Computed values

GGA-PBE gives Hf1 Mo1 Si6 V1 in P2 a calculated density of 6.417 g/cc, a mean nearest-neighbour (NN) spacing of 2.533 angstrom, a lattice parameter a of 4.727 angstrom, a lattice parameter b of 6.523 angstrom, a c-axis lattice parameter of 4.751 angstrom and an angle β between the conventional lattice vectors a and c of 119.2 °.

In the lab, unstrained WO3 (P21/c) shows an electron mass of 0.9 m_e (298 K, approximate value). GGA-PBE gives ReO3-type WO3 (-4.5% strain along [001], no Poisson relaxation) (remark: doubtful) a conduction-band effective mass of 0.24 m_e.

LDA gives a nanosheet of Te2 W1 a lattice parameter a of 3.471 angstrom, a mean nearest-neighbour (NN) spacing of 2.695 angstrom and a geometric thickness (center to center of the outermost atoms) of 3.604 angstrom.

PW91 predicts that a sheet of Sb2SeTe2 has a calculated band gap E_g of 0.85 eV.

r²SCAN+rVV10 gives Co1 P1 W1 in Pnma (sheared by +3% between the [100] and [010] axes) (remark: doubtful: the average over energy may be far from the value at the Fermi level itself, and can even change the other way) a density of states within about 0.4 eV of the Fermi energy of 0.587 states/eV per atom.

rVV10 gives Mo1 S6 W2 in P3m1 (ε_biax = +3% in the (0001) plane, all other strains zero) a strain energy per atom of 26.92 meV atom⁻¹ and a direction-averaged in-plane stress σ_ip (positive for tension) of 7.298 GPa.

SCAN gives Cl1 K1 a m_h* (harmonic average over directions) of 1.679 m_e.

PBE+D3(BJ) gives Al1 B5 N6 in P-6m2 (at 1 GPa) a lattice parameter a of 2.645 angstrom, a c-axis lattice parameter of 18.92 angstrom, a calculated density of 2.391 g/cc, a mean nearest-neighbour (NN) spacing of 1.527 angstrom, a shortest B–neighbor distance in the first coordination shell of 1.527 angstrom and a distance from B to its farthest first-shell neighbor of 1.527 angstrom.